Within HSE06 on r²SCAN geometries, an In atom (bonded to 6 O at 2.07 to 2.64 Å) in a-InGaZnO (In:Ga:Zn = 5:1:3) (non-defective cell, melt-quench realization 6) (remark: such values missed their lab check, which had only other elements; a learned potential made the glass) is found to have a quadrupole coupling constant C_Q of ¹¹⁵In of 245 MHz.